Computed values

At the HSE06 level, Ba3ZnO4 (barium zinc oxide) (space group No. 167) shows a calculated electronic band gap of 3.46 eV.

According to HSE06, intermetallic Ca3Ag2Ga (space group No. 123) (remark: without LO-TO splitting) has a maximum zone-center phonon frequency (no LO-TO splitting) of 164 cm⁻¹.